Formula, Space group, Case, Theory, Result
ordered AlP0.5As0.25Sb0.25, "R3m, rhombohedral", "(11-20)-oriented surface, 8.1 Å thick film", DFT-r2SCAN, ionisation energy 5.4 eV
Ba3Al2Si2, -, "thin (010)-oriented layer, ~10 Å thick", DFT-r2SCAN, density of states within about 0.2 eV of the Fermi energy 0.638 states/eV per atom
HfTaZr2Fe8, "P3m1, trigonal", -, RPBE, density of states within about 0.4 eV of the Fermi energy 1.030 states/eV per atom; spin polarisation near the Fermi level -11.39 %; maximum spin magnetic moment on a single atom 1.668 μB
tantalum, -, "thin (001)-oriented layer, thickness ~10 Å, Ti replacing the outermost Ta atoms", DFT-PBEsol, density of states within about 0.2 eV of the Fermi energy 1.384 states/eV per atom